{"formula": "Ac2FeAlO6", "sg": "R32", "xc": "r²SCAN+U", "net magnetization [μB/atom]": 0.00}
{"formula": "SnIr2O7", "sg": "P2_1/c", "xc": "r²SCAN+rVV10", "density ρ [g/cc]": 9.05, "energy relative to competing phases [meV/atom]": 109, "cohesion energy [eV/atom]": 4.94}
{"formula": "CaBiO(PO4)", "sg": "P-1", "xc": "r²SCAN+rVV10", "incompressibility [GPa]": 61}
{"formula": "Y3MgSn2", "sg": "P-4m2", "xc": "r2SCAN", "volume [Å^3/atom]": 27.6}
{"formula": "Na2SnOsO6", "sg": "R3", "xc": "r2SCAN", "incompressibility [GPa]": 78}
{"formula": "K3OsTa2O6(BO3)2", "sg": "Ima2", "xc": "r2SCAN", "ΔH_f [eV/atom]": -2.48}
{"formula": "Fe3Ga", "sg": "Pm-3n", "xc": "r2SCAN", "density ρ [g/cc]": 7.99, "energy relative to competing phases [meV/atom]": 72, "cohesion energy [eV/atom]": 4.26, "total DOS at the Fermi energy [per eV per atom]": 0.54}
{"formula": "Ti4CoC2", "sg": "Cmcm", "case": "(011) surface", "xc": "r2SCAN", "specific surface energy [J/m2]": 2.48}
{"formula": "lithium iron(III) pyrophosphate", "sg": "P-1", "xc": "r²SCAN+U", "shear elastic modulus [GPa]": 40, "elastic modulus (E) [GPa]": 102}
{"formula": "ScPtSi", "sg": "P-62m", "xc": "r2SCAN", "incompressibility [GPa]": 167}
{"formula": "Fe4SI6", "sg": "C2", "xc": "r²SCAN+U+rVV10", "maximum on-site magnetic moment [μB]": 3.49, "saturation magnetisation μ_0M_s [T]": 0.00, "energy of the lowest non-ferromagnetic order relative to the ferromagnetic state [meV per magnetic atom]": -39}
{"formula": "Mg2WSe5", "sg": "Pca2_1", "xc": "r²SCAN+rVV10", "volume [Å^3/atom]": 23.6}
{"formula": "ZrO2", "sg": "P42/nmc", "xc": "r²SCAN+rVV10", "net magnetization [μB/atom]": 0.00}
{"formula": "strontium bromide", "sg": "P4_2/mnm", "xc": "r2SCAN", "density ρ [g/cc]": 3.48, "energy relative to competing phases [meV/atom]": 29, "cohesion energy [eV/atom]": 3.88, "experiment": "SrBr2 (P4/n): density = 4216 kg/m³, or 4.216 g/cm³ (297 K), cohesive energy = 264.7 kcal/mol, or 3.826 eV per atom"}
{"formula": "Rh2PdSi3", "sg": "Pnma", "xc": "r2SCAN", "density ρ [g/cc]": 7.79, "total DOS at the Fermi energy [per eV per atom]": 0.22}
{"formula": "Nb5N4", "sg": "Cm", "xc": "r2SCAN", "ΔH_f [eV/atom]": -1.20}
{"formula": "Mg2SiO4", "sg": "I-42d", "case": "(101) surface", "xc": "r2SCAN", "specific surface energy [J/m2]": 1.38}
{"formula": "Zn3Bi", "sg": "Pm-3m", "xc": "r²SCAN+rVV10", "ΔH_f [eV/atom]": 0.29}
{"formula": "GeSiO4", "sg": "P-42_1m", "xc": "r2SCAN", "incompressibility [GPa]": 280}
{"formula": "EuTiCr3As5", "sg": "P6_3mc", "xc": "r2SCAN", "remark": "the magnetic order is undecided", "net magnetization [μB/atom]": 0.90}
{"formula": "AlRuO3", "sg": "P2/c", "xc": "r2SCAN", "ΔH_f [eV/atom]": -2.10}
{"formula": "Nb3Ag5", "sg": "P21/m", "xc": "r2SCAN", "density ρ [g/cc]": 9.65, "energy relative to competing phases [meV/atom]": 18, "cohesion energy [eV/atom]": 4.19, "total DOS at the Fermi energy [per eV per atom]": 0.69}
{"formula": "RuIrO5", "sg": "P2_1/c", "xc": "r²SCAN+rVV10", "net magnetization [μB/atom]": 0.00}
{"formula": "Ti2SiO6", "sg": "P-1", "xc": "r2SCAN", "net magnetization [μB/atom]": 0.00}
{"formula": "Y2SbO5", "sg": "P-1", "xc": "PET-MAD, harmonic, on a structure that the potential relaxed and DFT didn't", "minimum optical mode frequency at Γ from a machine-learning force field (MLFF, imaginary modes negative) [1/cm]": 52, "highest Γ-point phonon frequency without LO-TO splitting (machine-learning potential) [1/cm]": 786, "lowest vibrational wavenumber among modes that double the unit cell (machine-learned force field, negative when imaginary) [1/cm]": 23, "frequency of the most unstable phonon mode with a machine-learned interatomic potential (negative, or 0 if all modes are stable) [1/cm]": 0, "upper limit of the phonon spectrum predicted by an ML potential [1/cm]": 795, "⟨ω_ph⟩ (ML potential) [1/cm]": 331}
{"formula": "Cs3HSe2O8", "sg": "C2/m", "xc": "AFQMC on cohesion (with the RPA's size correction)", "E_coh (AFQMC) [eV/atom]": 3.70, "ratio of the correlation contribution to the total cohesive energy [%]": 53}
{"formula": "InTe2", "sg": "P1", "xc": "r²SCAN+rVV10", "ΔH_f [eV/atom]": -0.33}
{"formula": "LuVBi2", "sg": "R-3m", "xc": "r²SCAN+rVV10", "net magnetization [μB/atom]": 0.00}
{"formula": "Fe2Al5", "sg": "P4/mmm", "xc": "r2SCAN", "incompressibility [GPa]": 106}
{"formula": "Ta2VN4", "sg": "I-4m2", "xc": "r2SCAN", "remark": "the magnetic order is undecided", "maximum on-site magnetic moment [μB]": 1.13, "saturation magnetisation μ_0M_s [T]": 0.21, "absolute DOS spin polarization at E_F [%]": 45, "energy of the lowest non-ferromagnetic order relative to the ferromagnetic state [meV per magnetic atom]": 3.5}
{"formula": "TiC8", "sg": "P6/mmm", "xc": "r2SCAN", "net magnetization [μB/atom]": 0.00}
{"formula": "Mn2Co4Ga", "sg": "P63/mmc", "xc": "r2SCAN", "net magnetization [μB/atom]": 1.82}